[PBE+D3(BJ)] TiSnSe4 (P2/m), sheet, 1 layer: cleavage energy = 0.42 J/m²
[SevenNet-0 (machine-learned potential)] Ge4CSi3 (P3m1, #156) (remark: doubtful: it relaxed to a cell whose proportions differ from the given one's by over 8%): energy of formation = 0.28 eV per atom
[HSE06@PBE] Zn2SSe (R3m, #160), neutral Se-site vacancy (V_Se) (site 1 of 2), 32-atom cell: computed widest gap near the Fermi level = 2.148 eV, computed gap between filled and empty levels = 2.148 eV
[DFT (LDA)] TiZrS2Se2 (P-3m1, #164), neutral Zr-site vacancy (V_Zr), 24-atom cell, from the pure elements (remark: doubtful: it includes the strain energy of another functional's geometry): defect formation energy = 7.40 eV